* H-capped Si(111) with H bonded 1:1 to the top-layer Si atoms, surface Si atom (bonded to H and 3 Si; 0.9 Å below the adsorbate-free surface's top heavy atom) beside reacted SOCl2 (split into ClOS (on Si) and Cl (on Si)), areal coverage of 0.87 per square nanometer: r²SCAN+rVV10 (remark: other products may be lower) internuclear distance of the silicon-hydrogen bond 1.50 Å, shortest Si-Si bond distance 2.31 Å, longest Si-Si bond distance 2.33 Å